Q: What does rVV10 give for AgTi5 (space group P-6m2)?
A: The calculated E_g is 0.0 eV.